formula, symmetry, measured, functional, remark, result
cubic KZnF₃(100)/orthorhombic PdS₂(001), -, -, r²SCAN+rVV10, -, work per unit area to separate the interface into two free surfaces 0.560 J m-2; d_min (film–substrate) 2.63 Å; interfacial dipole 0.555 eV
S-terminated Ti₂SC(0001) with a Ni(001) overlayer, -, -, r²SCAN+rVV10, -, interlayer distance at the interface 1.65 Å
"cubic TiW(100) [bcc (100)]/CsCl-type TiTc(110), lattice match 4", -, -, r²SCAN+rVV10, -, work per unit area to separate the interface into two free surfaces 4.48 J m-2; d_min (film–substrate) 2.21 Å; Φ(film) − Φ(substrate) -0.798 eV
film of trigonal Te(101̄0) on orthorhombic YF₃(010), -, -, r²SCAN+rVV10 with HSE06 band edges, -, valence band discontinuity ΔEv (positive if higher in the film) 5.99 eV; conduction band discontinuity ΔEc (positive if higher in the film) -3.91 eV
RbC8, Fddd, "band gap 0 eV (a metal, no gap)", DFT (r2SCAN), -, theoretical energy band gap 0.00 eV
hexagonal Nb₂AlC(0001)/rhombohedral ZnSnF₆(011̄2) contact, -, -, r²SCAN+rVV10 with HSE06 band edges, this method failed a lab check: a barrier's change between two metals on one substrate, n-type Schottky barrier height 0.333 eV; p-type Schottky barrier height 5.99 eV
2D heterostructure ZrSe₂/MoTeS, -, -, r²SCAN+rVV10, -, E_bind 15.7 meV Å⁻²; van der Waals gap 3.35 Å; interfacial dipole -0.00260 eV
face-centered cubic Rh(110)/hexagonal AlN(112̄0), -, -, r²SCAN+rVV10, this method failed a lab check: work of separation, work per unit area to separate the interface into two free surfaces 2.50 J m-2
body-centered cubic K(110)/antifluorite Be₂C(111), -, -, r²SCAN+rVV10, -, d_min (film–substrate) 3.61 Å; interfacial dipole 0.290 eV
hexagonal TaS₂(0001)/orthorhombic CuSe₂(010), -, -, r²SCAN+rVV10, -, work per unit area to separate the interface into two free surfaces 0.330 J m-2; d_min (film–substrate) 3.08 Å; Φ(film) − Φ(substrate) 0.894 eV
PdHfO4, Pnc2, -, DFT (r2SCAN), -, bulk modulus B 201 GPa
"SiO₂(001) [P4₁2₁2]/tetragonal NiSi₃P₄(100), lattice match 2", -, -, r²SCAN+rVV10, -, d_min (film–substrate) 1.64 Å; interfacial dipole -0.570 eV
3C-Ag(111)/pyrochlore Gd₂Sn₂O₇(110), -, -, r²SCAN+rVV10, -, d_min (film–substrate) 2.28 Å; interfacial dipole 0.292 eV
Au3Ba on amorphous HfO2, -, -, r²SCAN with HSE06 band edges, a learned potential made the glass; doubtful, p-type Schottky barrier height 4.35 eV
orthorhombic Lu₂Hf₄Ga₃N₃ (110) surface, "Cmcm, no. 63", -, DFT (r2SCAN), -, surface energy σ 1.82 J m-2
tetragonal MgF₂(100)/tetragonal SnF₄(001), -, -, r²SCAN+rVV10, -, work per unit area to separate the interface into two free surfaces 0.629 J m-2; d_min (film–substrate) 1.91 Å; interfacial dipole -1.53 eV